Task: estimate the DFT-r2SCAN result for a free-standing 5 nm thick (111) film of Au in Fm-3m (21 atomic layers, 300 K, current along [10-1], by projection on atomic spheres).
Answer: G_surf/G_total (ballistic, surface states having over 75% of their weight within 5 Å of the surface) 0.0 %